{"compound": "Ga2SSe2", "space_group": "Imm2", "system": "As substituting for Se, 1 in 18", "method": "r2SCAN", "lattice constant a [Å]": 3.828, "lattice constant b [Å]": 11.38, "lattice constant c [Å]": 5.566, "mean distance from the doped site to its 3 nearest neighbours [Å]": 2.413, "change in volume per atom [%]": -0.280}
{"compound": "TaV2C2", "space_group": "R-3m", "method": "r2SCAN", "lattice constant a [Å]": 3.020, "lattice constant c [Å]": 21.02}
{"compound": "CuSnSb", "space_group": "P3m1", "method": "r2SCAN+rVV10", "lattice constant a [Å]": 4.055, "lattice constant c [Å]": 4.779, "density [g/cm³]": 7.419, "mean distance to the nearest neighbour [Å]": 2.615, "mean distance from Cu to its 6 nearest neighbours [Å]": 2.629}
{"compound": "CuSiO3", "space_group": "Pmma", "system": "As substituting for Cu, 1 in 6", "method": "r2SCAN+D3(BJ)", "remark": "not the ground state", "lattice constant a [Å]": 9.189, "lattice constant b [Å]": 2.818, "lattice constant c [Å]": 4.745, "mean distance from the doped site to its 4 nearest neighbours [Å]": 1.946, "change in volume per atom [%]": 8.404}
{"compound": "SnGe2", "space_group": "Cm", "system": "substitutional Si impurity at the Sn site (next to 1 Ge and 3 Sn), 1 in every 12 substituted", "method": "r2SCAN", "lattice constant a [Å]": 15.66, "lattice constant b [Å]": 4.182, "lattice constant c [Å]": 10.01, "mean distance from the doped site to its 4 nearest neighbours [Å]": 2.543, "change in volume per atom [%]": -1.576}
{"compound": "PtNi2CuAl2", "space_group": "P4mm", "method": "r2SCAN", "lattice constant a [Å]": 2.907, "lattice constant c [Å]": 8.740, "density [g/cm³]": 9.664, "mean distance to the nearest neighbour [Å]": 2.477, "shortest distance between two atoms [Å]": 2.418}
{"compound": "TaMo2", "space_group": "P-3m1", "system": "W substituting for Mo (next to 2 Mo and 6 Ta), 1 in 24", "method": "r2SCAN", "lattice constant a [Å]": 4.518, "lattice constant c [Å]": 5.536, "mean distance from the doped site to its 8 nearest neighbours [Å]": 2.770, "change in volume per atom [%]": 0.036}
{"compound": "hexagonal Mn3Ge", "system": "substitutional Cu impurity at the Ge site, 1 in every 6 substituted", "method": "r2SCAN", "lattice constant a [Å]": 5.475, "lattice constant c [Å]": 4.408, "mean distance from the doped site to its 12 nearest neighbours [Å]": 2.713, "change in volume per atom [%]": 1.720}